Simulation summary

PBE0-D3(BJ) gives the gas-phase reaction [Ca(Me-amd)2]2 → 2 Ca(Me-amd)2 (Me-amd: N,N'-dimethylacetamidinato) (remark: not checked against measurements) an enthalpy change of dissociation at 298 K of 176.0 kJ/mol and a reaction entropy change at 298 K, 1 bar of 187 J/(mol K).

B2GP-PLYP-D3(BJ)//ωB97X-D3(BJ) predicts that the gas-phase dissociation Ru(dmbd)(CO)3 → Ru(dmbd)(CO)2 + CO (dmbd: 2,3-dimethylbutadiene) (remark: not checked against measurements) has a bond dissociation energy at 0 K of 1.87 eV.

HSE06 gives the point defect P_O in magnesium oxide (MgO) (Fm-3m, #225) (charge 0, spin 1/2, about D3d symmetry, nucleus: Mg with 6 O at 2.09 to 2.12 Å, 3.61 Å from the atom with the most spin, mean of 2 alike) (remark: the isotropic part lacks core polarization) an A_iso(²⁵Mg) of 0.48 MHz and a ²⁵Mg axial hyperfine parameter b (A∥ = a + 2b) of -0.09 MHz.

r²SCAN-D4//ωB97X-D3(BJ) gives the gas-phase reaction Al(CH3)3 + Si(OCH3)(OSiH3)3 → Al(CH3O)(CH3)2 + Si(CH3)(OSiH3)3 (second reactant: a molecular model of a methoxy group; surface modeled: silica) (remark: not checked against measurements) an activation enthalpy ΔH‡ at 298 K for the singlet pathway from isolated reactants of 10.2 kJ/mol.